## HfTi2Se6 in P-31m, sheet, 2 layers
HSE06+D3(BJ) results
electron affinity: 5.18 eV

## Cu3Zn in P63/mmc
r2SCAN results
computed band gap: 0.00 eV

## BaRhGe3 in I4mm
r2SCAN+D3(BJ)-ATM results
density of states within about 0.2 eV of the Fermi level: 0.370 states/eV per atom

## (100) Au2Cu5Pd4 surface in C2/m, t_film = 6.4 Å
HSE06 results
work function: 4.69 eV

## AuBi2Te in R-3m, neutral v_Te defect, simulation box of 28 atoms
PBEsol results
density of states within about 0.4 eV of the Fermi level: 0.521 states/eV per atom

## (001) K2Se4TlV surface in I-42m, t_film = 11.4 Å
HSE06 results
electron affinity: 4.02 eV

## AlAs2GaIn4Sb4 in C222
PBEsol results
volume: 24.0 Å³/atom

## (010) AlPd2Sr surface in Pmmn, t_film = 3.4 Å
mBEEF results
remark: doubtful
density of states within about 0.2 eV of the Fermi level: 1.411 states/eV per atom